Simulation summary

| Crystal | Space group | Case | Functional | Remark | ²⁵Mg nuclear quadrupole coupling constant [MHz] | Voronoi atomic spin population ρ [electrons] |
|---|---|---|---|---|---|---|
| MgO | #225 | substitutional nitrogen on the oxygen site neighboring substitutional nitrogen on the oxygen site (N_{O}–N_{O}), charge +1, spin 1/2, about D2h symmetry, nucleus: Mg with 4 O at 1.95 to 2.20 Å and 2 N at 1.97 Å, 1.97 Å from the atom with the most spin, mean of 2 alike | r2SCAN on HSE06 geometries | this charge is never the stable one | 16.6 | -0.003 |